First-principles data

Task: estimate the Stillinger-Weber (force field) result for SZn (P3m1, trigonal) (-3.6% biaxial strain in the (0001) plane).
Answer: strain energy 27.52 meV per atom and avg. in-plane stress (+ = tension) -7.921 GPa

Task: estimate the PBE+D3 result for MgO₂Zn (P4/mmm, tetragonal) (-3% uniaxial strain along [100]).
Answer: strain energy 7.282 meV per atom and uniaxial normal stress (compression negative) -8.280 GPa

Q: What does Tersoff (force field) give for 4H-CSi (P6₃mc, hexagonal) (+1.2% biaxial strain in the (0001) plane)?
A: The strain energy is 5.381 meV per atom and the avg. in-plane stress (+ = tension) is 6.960 GPa.

Q: What does DFT (PBEsol) give for an ultrathin sheet of CuO (+2.4% uniaxial strain in its plane, at right angles to a shortest lattice vector, other dimensions held) (remark: doubtful)?
A: The strain energy is 5.542 meV per atom.

Task: estimate the rigid-ion Morse (force field) result for tetragonal perovskite O₃SnSr (-1.5% biaxial strain in the (100) plane).
Answer: strain energy 5.977 meV per atom and avg. in-plane stress (+ = tension) -4.883 GPa

Q: What does MACE-MPA-0 (machine-learned potential) give for Co₂Ir (P3̄m1, trigonal) (+1.2% uniaxial strain along [0001]) (remark: not the ground state)?
A: The strain energy is 2.126 meV per atom and the uniaxial normal stress (compression negative) is 4.527 GPa.

Task: estimate the DFT (PBE) result for BiGaO3 (C2/m) (+0.8% uniaxial strain along [001]).
Answer: strain energy 0.367 meV per atom and uniaxial normal stress (compression negative) 1.235 GPa

Q: What does PET-MAD-S 1.6+D3(BJ) (machine-learned potential) give for Hf₃O₈Zr (P4̄2m, tetragonal) (-1.2% biaxial strain in the (001) plane)?
A: The strain energy is 6.142 meV per atom and the avg. in-plane stress (+ = tension) is -7.545 GPa.

Task: estimate the DFT (PBEsol) result for Al₂S₃ (R3̄c, rhombohedral) (-1.5% biaxial strain in the (0001) plane).
Answer: strain energy 5.639 meV per atom and avg. in-plane stress (+ = tension) -3.442 GPa

Task: estimate the DFT (PBEsol) result for MnFe2 (P-3m1) (-3% biaxial strain in the (0001) plane, other dimensions held) (remark: doubtful).
Answer: strain energy 39.39 meV per atom

Q: What does PW91 give for GaAlP2 (P-4m2) (+2.4% biaxial strain in the (110) plane)?
A: The strain energy is 9.354 meV per atom and the avg. in-plane stress (+ = tension) is 2.921 GPa.

Task: estimate the SevenNet-l3i5 (machine-learned potential) result for Ge₃N₈Si₃ (P6̄, hexagonal) (+2% biaxial strain in the (0001) plane).
Answer: strain energy 12.25 meV per atom and avg. in-plane stress (+ = tension) 8.223 GPa

Task: estimate the MACE-MPA-0 (machine-learned potential) result for BaO₆Ru₂Sr (Amm2, orthorhombic) (-1.2% biaxial strain in the (001) plane).
Answer: strain energy 3.053 meV per atom and avg. in-plane stress (+ = tension) -3.096 GPa

Task: estimate the DFT (PBEsol) result for NiSi₄Ta₃ (Pm, monoclinic) (-4.5% biaxial strain in the (001) plane).
Answer: strain energy 42.37 meV per atom and avg. in-plane stress (+ = tension) -11.14 GPa

Q: What does DFT (PBEsol) give for Sn9Si7 (Cmm2) (+1.6% biaxial strain in the (001) plane)?
A: The strain energy is 3.851 meV per atom and the avg. in-plane stress (+ = tension) is 1.437 GPa.

Q: What does PBE+D3(BJ) give for anti-Ruddlesden-Popper Ba₄OSb₂ (-3% uniaxial strain along [110])?
A: The strain energy is 7.188 meV per atom and the uniaxial normal stress (compression negative) is -2.233 GPa.

Q: What does DFT (r2SCAN) give for O₆Pb₂ScTa (Amm2, orthorhombic) (+1% biaxial strain in the (001) plane)?
A: The strain energy is 2.331 meV per atom and the avg. in-plane stress (+ = tension) is 2.666 GPa.

Task: estimate the MACE-MPA-0 (machine-learned potential) result for AsGaInSb (R3m, rhombohedral) (+1.2% biaxial strain in the (0001) plane).
Answer: strain energy 2.453 meV per atom and avg. in-plane stress (+ = tension) 1.086 GPa

Task: estimate the PET-OMAD-S+D3(BJ) (machine-learned potential) result for As₂Ga₇P₄Sb (R3m, rhombohedral) (+1.5% uniaxial strain along [0001], other dimensions held).
Answer: strain energy 2.188 meV per atom and uniaxial normal stress (compression negative) 2.155 GPa

Task: estimate the DFT (PBE) result for Ge₃NaP₃ (Pmc2₁, orthorhombic) (-3% biaxial strain in the (001) plane, other dimensions held).
Answer: strain energy 12.32 meV per atom and avg. in-plane stress (+ = tension) -2.940 GPa

Task: estimate the PET-OMat-S (machine-learned potential) result for GeN₈Si₃Sn₂ (C2, monoclinic) (-1.6% biaxial strain in the (001) plane).
Answer: strain energy 7.691 meV per atom and avg. in-plane stress (+ = tension) -6.645 GPa

Task: estimate the rigid-ion Morse (force field) result for O₆Si₂Sn (C2, monoclinic) (-1.5% biaxial strain in the (001) plane).
Answer: strain energy 1.272 meV per atom and avg. in-plane stress (+ = tension) -0.911 GPa

Q: What does DFT (r2SCAN) give for zinc-blende GaAs (F-43m) (+3% biaxial strain in the (001) plane, other dimensions held)?
A: The strain energy is 19.70 meV per atom and the avg. in-plane stress (+ = tension) is 4.290 GPa.

Task: estimate the GFN1-xTB (tight binding) result for Ge₃Si (C2/m, monoclinic) (-1% biaxial strain in the (001) plane).
Answer: strain energy 1.868 meV per atom and avg. in-plane stress (+ = tension) -1.292 GPa